Task: estimate the r²SCAN result for TiNb2Zn6 (P6/mmm).
Answer: resistivity–mean free path product along the worst axis 32.5 ×10⁻¹⁶ Ω m² and transport spin polarisation -4 %

Task: estimate the r²SCAN result for Rb3Sr2RhO6 (C2/m).
Answer: me* at 5° from [101] 3.1 m_0, electron effective mass along the b axis 5.5 m_0 and conduction-band effective mass along the [10−1] axis 7.6 m_0

Q: What does r²SCAN give for ZnIn14Ga (Cmmm)?
A: The resistivity–mean free path product along the worst axis is 9.91 ×10⁻¹⁶ Ω m².

Q: What does HSE give for BaFe4Ti2O11 (C2/c)?
A: The largest sphere-integrated Fe moment magnitude is 3.98 μB and the largest sphere-integrated O moment magnitude is 0.18 μB.

Task: estimate the r2SCAN+rVV10 result for AgMgIn4Se8 (R3m).
Answer: Ag-4d N(EF) per eV per Ag atom 1.15, In-5s N(EF) per eV per In atom 0.011, In-5p N(EF) per eV per In atom 0.029 and Se-4p N(EF) per eV per Se atom 1.05

Q: What does r²SCAN give for CaAu6Ge2 (P4/mmm)?
A: The L* is 82, the a* is 2, the b* value is 2 and the chroma in the CIE L*a*b* colour space is 3.

Q: What does r2SCAN+rVV10 give for spinel ZnSc2Te4?
A: The formation energy is -1.17 eV/atom.

Q: What does r2SCAN+SOC give for Rb2GeI2Cl2 (I4/mmm)?
A: The spin splitting ΔEVB is 0.00 meV, the spin-splitting coefficient αVB is 0.00 eV Å, the conduction-electron spin splitting is 0.00 meV and the spin-splitting coefficient αCB is 0.00 eV Å.